{"compound": "hexagonal Cu₂Al", "space_group": "P6₃/mmc", "system": "(0001) surface", "method": "r²SCAN", "remark": "perhaps lowered by a distortion", "surface energy [J/m2]": 1.56}
{"compound": "orthorhombic ordered GeTe₀.₂₅Se₀.₇₅", "space_group": "Pmn2₁", "system": "(210) surface", "method": "r²SCAN+rVV10", "surface energy [J/m2]": 0.33}
{"compound": "monoclinic FeCoSn₂", "space_group": "P2/m", "system": "(10-1) surface", "method": "PBEsol", "surface energy [J/m2]": 1.33}
{"compound": "tetragonal HfMn₃Pd₁₂", "space_group": "P4/mmm", "system": "(001) surface", "method": "r²SCAN", "surface energy [J/m2]": 1.61}
{"compound": "La5AgSe8", "space_group": "I-4", "system": "(112) surface", "method": "r²SCAN+rVV10", "surface energy [J/m2]": 0.76}
{"compound": "tetragonal BaTe₂", "space_group": "I4/mcm", "system": "(100) surface", "method": "r²SCAN", "surface energy [J/m2]": 0.42}
{"compound": "trigonal Ti₂SnO₆", "space_group": "P-31m", "system": "(11-22) surface", "method": "r²SCAN", "surface energy [J/m2]": 1.16}
{"compound": "hexagonal RbScO₂", "space_group": "P6₃/mmc", "system": "(0001) surface", "method": "r²SCAN", "remark": "may be polar", "surface energy [J/m2]": 2.40}
{"compound": "MnAu5", "space_group": "Pmmn", "system": "(010) surface", "method": "r²SCAN", "surface energy [J/m2]": 1.09}
{"compound": "tetragonal Zr₅Cd₃", "space_group": "P4/mmm", "system": "(001) surface", "method": "r²SCAN", "surface energy [J/m2]": 1.33}
{"compound": "tetragonal Rb₂HgSnTe₄", "space_group": "I-42m", "system": "(100) surface", "method": "r²SCAN", "surface energy [J/m2]": 0.19}
{"compound": "tetragonal Sc₄PdZn₃", "space_group": "P4/mmm", "system": "(111) surface", "method": "r²SCAN", "surface energy [J/m2]": 1.48}
{"compound": "monoclinic AgCdGaTe₃", "space_group": "Cc", "system": "(101) surface", "method": "r²SCAN+rVV10", "surface energy [J/m2]": 0.40}
{"compound": "CdZn2O3", "space_group": "Cmc21", "system": "(110) surface", "method": "r²SCAN", "surface energy [J/m2]": 1.07}
{"compound": "orthorhombic YInSe₃", "space_group": "Cmc2₁", "system": "(010) surface", "method": "r²SCAN+rVV10", "surface energy [J/m2]": 0.13}
{"compound": "orthorhombic ZnGeAsP", "space_group": "I2₁2₁2₁", "system": "(110) surface", "method": "r²SCAN", "surface energy [J/m2]": 0.79}